Calculated properties

PET-OMAD-S (machine-learned potential) run on Zn2GeO4 (110) (I-42d), 10.1 Å thick finished: surface energy σ = 0.95 J/m2
PBEsol run on TiNbC2 (10-10) (R-3m), 4.5 Å thick finished: surface energy σ = 4.29 J/m2